Calculated properties

compound  symmetry  system  method  bulk elastic modulus [GPa]  observed
tetragonal Fe4Pd4Co5  I4/m, tetragonal  -  PET-OMat-S (machine-learned potential)  166  -
MgGaAlSe3Te  P1  -  r2SCAN meta-GGA  36  -
tetragonal CaFeNiSi2  I-4m2, tetragonal  -  GGA-PBEsol  122  -
orthorhombic LaIn2  Cmmm, orthorhombic  on the lattice of CeIn2  SevenNet-l3i5 (machine-learned potential)  64  -
hexagonal Mo3GaC2  P6_3/mmc, hexagonal  -  PET-OMat-S (machine-learned potential)  200  -
cubic Sc4As3N  Pm-3m, cubic  -  PET-OMat-S (machine-learned potential)  90  -
LaSrO2Br  I4mm  -  r2SCAN meta-GGA  38  -
rhombohedral Sr2OsBiO6  R-3, rhombohedral  on the lattice of Ba2OsBiO6  MACE-MPA-0 (machine-learned potential)  91  -
Nb4ZrFe5  P4/mmm  at 6 GPa  GGA-PBEsol  231  -
rhombohedral Ru2AgSn4  R-3m, rhombohedral  -  PET-MAD-S 1.6 (machine-learned potential)  96  -
tetragonal PdB  I4_1/amd, tetragonal  on the lattice of CoB  GGA-PBEsol  816  -
tetragonal Co4Pt5Cd  P4/mmm, tetragonal  -  GGA-PBEsol  229  -
tetragonal Sr2Ag2MnO2Se2  I4/mmm, tetragonal  -  MACE-MPA-0 (machine-learned potential)  57  -
tetragonal TaV2Nb2Si10  I4/mmm, tetragonal  -  MACE-MPA-0 (machine-learned potential)  199  -
orthorhombic SrCuNiP2  F222, orthorhombic  F222 order  PET-OMat-S (machine-learned potential)  90  -
orthorhombic FeCo7  Cmmm, orthorhombic  -  MEAM (force field)  204  -
monoclinic MoRuCo  P2_1/m, monoclinic  -  MACE-MPA-0 (machine-learned potential)  259  -
tetragonal YRh2Al2  I4/mmm, tetragonal  on the lattice of YCo2Al2  r2SCAN meta-GGA  209  -
AgSbTe2  R-3m  -  PET-MAD-S 1.6 (machine-learned potential)  47  AgSbTe2 (Fm-3m): bulk modulus 45 GPa
orthorhombic TaTi3C2Ge2  Pmm2, orthorhombic  -  PET-OMat-S (machine-learned potential)  142  -
LuFeSi  P-62m  -  GGA-PBEsol  104  -
rhombohedral Na2HgMnCl6  R3, rhombohedral  -  PET-OMat-S (machine-learned potential)  30  -
tetragonal Ba5Sn  P4/mmm, tetragonal  -  r2SCAN meta-GGA  11  -
tetragonal La2Zn5Ga3  P-4m2, tetragonal  -  GGA-PBEsol  80  -
monoclinic Ag2In2STe3  C2, monoclinic  -  MACE-MPA-0 (machine-learned potential)  38  -
orthorhombic LaFeAl4  Pmma, orthorhombic  -  PET-OMat-S (machine-learned potential)  84  -
cubic HfAgZn2  Fm-3m, cubic  -  GGA-PBEsol  123  -
TiNi4Al5  P4/mmm  -  GGA-PBEsol  157  -
tetragonal WNi8  I4/mmm, tetragonal  -  MEAM (force field)  233  -
hexagonal KIrS2  P6_3/mmc, hexagonal  -  GGA-PBEsol  76  -
tetragonal GaAl4N2As3  I-4m2, tetragonal  -  HSE06 hybrid DFT  108  -
trigonal WPdTe3Se  P3m1, trigonal  -  GGA-PBEsol  38  -